Calculated properties

| compound | symmetry | system | observed | theory | remark | result |
|---|---|---|---|---|---|---|
| BaSe$_{2}$S | P$\bar{4}$2$_{1}$m | (100) surface, thickness t = 14.1 Å | - | PBEsol+D3(BJ) | - | valence band maximum below the vacuum level 4.96 eV |
| CsCl-type RhIn | - | bismuth substitutional on rhodium, 1 of 16 replaced | - | TM | - | density of electronic states g(E) within roughly 0.4 eV on either side of the Fermi level 0.520 states/eV per atom |
| VCo3Ga2 | P4/mmm | - | - | vdW-DF2 | - | density of electronic states g(E) within roughly 0.2 eV on either side of the Fermi level 0.723 states/eV per atom |
| D019 Ni$_{3}$Sn | - | - | formation enthalpy -97.3 kJ/mol, or -0.252 eV/atom (298 K) | r2SCAN+rVV10 | doubtful: it includes the strain energy of another functional's geometry | enthalpy of formation -0.15 eV atom⁻¹ |
| A15 Mo3Sn | Pm-3n | W substituting for Sn, 1 in 8 | - | r2SCAN+SOC | - | density of electronic states g(E) within roughly 0.4 eV on either side of the Fermi level 0.623 states/eV per atom |
| Pd$_{5}$Ni | R32 | (10$\bar{1}$0) surface, thickness t = 8.1 Å | - | GAM | doubtful: it includes the strain energy of another functional's geometry | surface energy per unit area 1.38 J/m2 |
| NiPtCu$_{12}$ | P$\bar{1}$ | - | - | DFT (PBEsol) | - | enthalpy of formation -0.03 eV atom⁻¹ |
| TiCo6Al5 | Cmmm | (010) surface, 12.0 Å film | - | r2SCAN meta-GGA | - | mean distance to the closest neighbouring atom 2.421 Å; vertical distance between the film's topmost and bottommost nuclei 10.26 Å; smallest interatomic separation 2.354 Å |
| Sn$_{2}$GeSi$_{4}$C$_{3}$ | Cm | - | - | PET-MAD-S 1.6 (machine-learned potential) | doubtful: the cell and its end members may not have kept one structure | excess enthalpy over a mechanical mixture of Cm Sn$_{3}$Si$_{4}$C$_{3}$ and Cm Ge$_{3}$Si$_{4}$C$_{3}$ 14.51 meV per atom |
| LuPo | Fm-3m | (110) surface, 6.5 Å film | - | HSE06 hybrid DFT | doubtful: it includes the strain energy of another functional's geometry | surface energy per unit area 0.51 J/m2 |
| Ga$_{3}$Al$_{2}$N$_{4}$P | Cm | tin substitutional on gallium (next to 4 N), 1 of 9 replaced | - | DFT (PBEsol) | - | substitution energy E$_{sub}$ 2.43 eV |
| MgMoN2 | P63/mmc | Cr substituting for Mg, 1 in 8 | - | DFT (PBEsol) | - | substitution energy E$_{sub}$ 2.56 eV |